Simulation summary

compound	space group	method	electron effective mass m* [m0]
Hg2ReBr8	C2/m	r2SCAN+rVV10	18.00